tetragonal Zr2VSi2 (zirconium vanadium silicide) in P4/mbm, (2 0 1) slab | r²SCAN | surface energy γ 1.9 J m-2
cubic Cd3ZnTe4 (cadmium zinc telluride) in P-43m | r2SCAN+rVV10 | shear modulus μ 16 GPa | E-modulus 42 GPa
hexagonal MoGa2 intermetallic in P6_222, (11-21) slab | r²SCAN | surface energy γ 1.4 J m-2
rhombohedral Mg6Zn7GaTe7Se7 in R3 | HSEsol | calculated VBM–CBM gap 1.4 eV